| formula | space group | case | theory | result | lab value |
|---|---|---|---|---|---|
| Ga6Al2N7P | P3m1, #156 | - | HSE06 | density of states within about 0.4 eV of the Fermi energy 0.032 states/eV per atom | - |
| MnGaGe (manganese gallium germanide) | P4/nmm, #129 | - | PBEsol | unit-cell parameter a 3.878 Å; lattice constant c 5.754 Å | a = 3.963, c = 5.895 Å (Cu2Sb type) |
| FeCo3Ge (iron cobalt germanide) | Cmcm, #63 | (001)-oriented surface, 7.9 Å film | HSE06 | E_vac − E_F 4.50 eV | - |
| Nb2S (niobium sulfide) | P4/nmm, #129 | - | r2SCAN+D3(BJ) | density of states within about 0.4 eV of the Fermi energy 0.542 states/eV per atom | - |